Simulation summary

Formula & Space group & System & Theory & Result & experimental value \\
\hline
In4N3As & Amm2 & +1% biaxial strain in the (010) plane & PBE & lattice parameter a 3.746 Å; b-axis length 7.561 Å; lattice parameter c 10.91 Å; ρ_calc 6.194 g/cm^3; average nearest-neighbour interatomic distance 2.267 Å; minimum first-shell distance around As 2.538 Å & - \\
cubic barium metatitanate & Pm3̄m & - & PBE & lattice parameter a 4.016 Å; ρ_calc 5.978 g/cm^3; average nearest-neighbour interatomic distance 2.174 Å; minimum first-shell distance around Ti 2.008 Å; d_max from Ti to its first coordination shell 2.008 Å & a = 4.012 Å (cubic perovskite, phase stable above 393 K), density 6.017 g/cm³ (cubic, above 393 K) \\
Mo₄SSeTe₆ & P3m1 & - & rev-vdW-DF2 & lattice parameter a 3.457 Å; lattice parameter c 27.45 Å; ρ_calc 7.368 g/cm^3; average nearest-neighbour interatomic distance 2.652 Å; minimum first-shell distance around Mo 2.465 Å; d_max from Mo to its first coordination shell 2.734 Å & - \\
PbSi₄Ge₅ & I4̄m2 & -2% biaxial strain in the (001) plane & r²SCAN & lattice parameter a 3.930 Å; lattice parameter c 29.11 Å; ρ_calc 5.043 g/cm^3; average nearest-neighbour interatomic distance 2.421 Å; minimum first-shell distance around Si 2.387 Å; d_max from Si to its first coordination shell 2.408 Å & - \\
CuAgCl₂ & P3m1 & -1.2% biaxial strain in the (0001) plane & PBE & lattice parameter a 3.891 Å; lattice parameter c 6.997 Å; ρ_calc 4.387 g/cm^3; average nearest-neighbour interatomic distance 2.379 Å; minimum first-shell distance around Cl 2.295 Å; d_max from Cl to its first coordination shell 2.542 Å & - \\
NiZrGe₂Si₂ & C2 & - & PBEsol & lattice parameter a 5.045 Å; b-axis length 8.207 Å; lattice parameter c 5.070 Å; ρ_calc 6.314 g/cm^3; average nearest-neighbour interatomic distance 2.577 Å; conventional unit-cell parameter β 118.3 degrees & - \\
LiInHf2O6 & Pmm2 & at 3 GPa & PBEsol & lattice parameter a 3.521 Å; b-axis length 7.916 Å; lattice parameter c 4.859 Å; ρ_calc 7.048 g/cm^3; average nearest-neighbour interatomic distance 1.994 Å; minimum first-shell distance around O 1.935 Å & - \\
stannite HgCu₂SiTe₄ & - & - & r²SCAN & lattice parameter a 6.152 Å; lattice parameter c 11.84 Å; ρ_calc 6.416 g/cm^3; average nearest-neighbour interatomic distance 2.596 Å & a = 6.092, c = 11.831 Å (stannite, 300 K), density 6.5416 g/cm³ (tetragonal, calculated from X-ray cell) \\
PdCo₂ & P3̄m1 & +0.75% uniaxial strain along [0001] & PBE & lattice parameter a 2.624 Å; lattice parameter c 6.349 Å; ρ_calc 9.836 g/cm^3; average nearest-neighbour interatomic distance 2.498 Å; minimum first-shell distance around Pd 2.624 Å; d_max from Pd to its first coordination shell 2.689 Å & - \\
InRh₃Fe₂ & P3̄m1 & -1% biaxial strain in the (11-20) plane & PBEsol & lattice parameter a 4.265 Å; lattice parameter c 5.269 Å; ρ_calc 10.61 g/cm^3; average nearest-neighbour interatomic distance 2.556 Å; minimum first-shell distance around Rh 2.526 Å; d_max from Rh to its first coordination shell 3.181 Å & - \\
InY₃N₄ & R3̄m & -2.4% biaxial strain in the (0001) plane & PBE & lattice parameter a 3.375 Å; lattice parameter c 33.57 Å; ρ_calc 6.583 g/cm^3; average nearest-neighbour interatomic distance 2.392 Å; minimum first-shell distance around Y 2.378 Å; d_max from Y to its first coordination shell 2.423 Å & - \\
Ni3Sn2Sb2 & C2/m & -1% biaxial strain in the (001) plane & PBE & lattice parameter a 12.22 Å; b-axis length 4.054 Å; lattice parameter c 5.355 Å; ρ_calc 8.426 g/cm^3; average nearest-neighbour interatomic distance 2.582 Å; minimum first-shell distance around Sn 2.639 Å & - \\
SnGeSi₂O₈ & P3 & +0.8% biaxial strain in the (0001) plane & r²SCAN & lattice parameter a 5.234 Å; lattice parameter c 9.130 Å; ρ_calc 2.879 g/cm^3; average nearest-neighbour interatomic distance 1.648 Å; minimum first-shell distance around Ge 1.719 Å; d_max from Ge to its first coordination shell 1.734 Å & - \\
ReWSe₄ & P2₁/m & at 6 GPa & PBE+D3(BJ) & lattice parameter a 5.813 Å; b-axis length 3.227 Å; lattice parameter c 11.94 Å; ρ_calc 10.25 g/cm^3; average nearest-neighbour interatomic distance 2.505 Å; minimum first-shell distance around W 2.502 Å & - \\
SbTe4 & P4/mcc & - & PBE & lattice parameter a 6.474 Å; lattice parameter c 8.073 Å; ρ_calc 6.205 g/cm^3; average nearest-neighbour interatomic distance 2.933 Å; minimum first-shell distance around Te 2.856 Å; d_max from Te to its first coordination shell 2.856 Å & - \\
Heusler Ni2MnSb & Fm-3m & - & PBE & lattice parameter a 6.065 Å; ρ_calc 8.755 g/cm^3; average nearest-neighbour interatomic distance 2.626 Å & a = 5.985 Å (L2_1 (Heusler)) \\
SnO₂ (tin(IV) oxide) & P6₂22 & - & PBEsol & lattice parameter a 5.982 Å; lattice parameter c 6.584 Å; ρ_calc 3.679 g/cm^3; average nearest-neighbour interatomic distance 1.934 Å; min. NN distance for Sn 1.934 Å & SnO2 (tetragonal, P42/mnm): density 6950 kg/m³ (293 K) \\
MoCo₂Sr₃O₉ & P6₃/mmc & - & PBE+U & lattice parameter a 5.500 Å; lattice parameter c 13.70 Å & - \\
ordered In₀.₅Al₀.₅Sb & P4̄m2 & - & PBEsol & lattice parameter a 4.481 Å; lattice parameter c 6.322 Å; ρ_calc 5.040 g/cm^3; average nearest-neighbour interatomic distance 2.713 Å; minimum first-shell distance around Al 2.683 Å; d_max from Al to its first coordination shell 2.683 Å & - \\
ordered Ta₀.₅Nb₀.₅C & P6̄ & -1.2% biaxial strain in the (0001) plane & PBEsol & lattice parameter a 5.183 Å; lattice parameter c 6.062 Å; ρ_calc 10.52 g/cm^3; average nearest-neighbour interatomic distance 2.152 Å; minimum first-shell distance around C 2.139 Å; d_max from C to its first coordination shell 2.188 Å & - \\
HfSi₃CGe₃ & Pmm2 & -1% biaxial strain in the (100) plane & PBEsol & lattice parameter a 3.897 Å; b-axis length 7.102 Å; lattice parameter c 5.505 Å; ρ_calc 5.369 g/cm^3; average nearest-neighbour interatomic distance 2.170 Å; minimum first-shell distance around Hf 2.171 Å & - \\
InPS₄ & I4̄ & +2% biaxial strain in the (001) plane & PBE & lattice parameter a 5.966 Å; lattice parameter c 8.958 Å; ρ_calc 2.855 g/cm^3; average nearest-neighbour interatomic distance 2.139 Å; minimum first-shell distance around S 2.061 Å; d_max from S to its first coordination shell 2.061 Å & unstrained InPS4 (tetragonal, I-4): a = 5.6 Å, density 3.16 g/cm³ \\
Sc7InN8 & C2/m & +0.5% biaxial strain in the (010) plane & PBE & lattice parameter a 11.17 Å; b-axis length 6.400 Å; lattice parameter c 5.586 Å; ρ_calc 4.778 g/cm^3; average nearest-neighbour interatomic distance 2.240 Å; minimum first-shell distance around In 2.328 Å & - \\
B₆N₅P & Cm & - & rev-vdW-DF2 & lattice parameter a 13.14 Å; b-axis length 2.575 Å; lattice parameter c 8.395 Å; ρ_calc 2.119 g/cm^3; average nearest-neighbour interatomic distance 1.483 Å; conventional unit-cell parameter β 113.8 degrees & - \\
FeOsSb₃As & Pm & - & PBEsol & lattice parameter a 5.740 Å; b-axis length 3.119 Å; lattice parameter c 6.432 Å; ρ_calc 9.899 g/cm^3; average nearest-neighbour interatomic distance 2.475 Å; conventional unit-cell parameter β 91.14 degrees & - \\
LuTaO4 & P-4m2 & at 3 GPa & PBEsol & lattice parameter a 3.515 Å; lattice parameter c 5.188 Å; ρ_calc 10.88 g/cm^3; average nearest-neighbour interatomic distance 2.066 Å; average distance from the Lu site to its 4 nearest neighbors 2.120 Å & LuTaO4 (phase not stated) at ambient pressure: density 9.75 g/cm³ \\
ordered GeS₀.₂₅Se₀.₇₅ & Pm & at 6 GPa & rev-vdW-DF2 & lattice parameter a 4.071 Å; b-axis length 3.782 Å; lattice parameter c 10.42 Å; ρ_calc 5.791 g/cm^3; average nearest-neighbour interatomic distance 2.513 Å; minimum first-shell distance around Ge 2.406 Å & - \\
ordered In₀.₄Ga₀.₆Sb & R3m & - & PBE & lattice parameter a 4.518 Å; lattice parameter c 55.36 Å; ρ_calc 5.334 g/cm^3; average nearest-neighbour interatomic distance 2.727 Å; minimum first-shell distance around Ga 2.690 Å; d_max from Ga to its first coordination shell 2.742 Å & - \\
MnAgRbF₆ & Imma & - & PBE+U & lattice parameter a 7.485 Å; b-axis length 7.784 Å; lattice parameter c 10.32 Å & - \\
ordered InP₀.₂As₀.₈ & R3m & - & r²SCAN & lattice parameter a 4.290 Å; lattice parameter c 52.55 Å; ρ_calc 5.381 g/cm^3; average nearest-neighbour interatomic distance 2.617 Å & - \\
ordered Mg₀.₂₅Zn₀.₇₅O & P4̄m2 & +1.5% uniaxial strain along [110] & PBEsol & lattice parameter a 3.247 Å; lattice parameter c 8.966 Å; ρ_calc 4.998 g/cm^3; average nearest-neighbour interatomic distance 1.971 Å; minimum first-shell distance around O 1.969 Å; d_max from O to its first coordination shell 1.976 Å & - \\
body-centered cubic vanadium metal & - & - & PBE & lattice parameter a 2.998 Å; ρ_calc 6.277 g/cm^3; average nearest-neighbour interatomic distance 2.597 Å & a = 3.04 Å (bcc, 298 K), density 6.09 g/cm³ (298 K, X-ray density) \\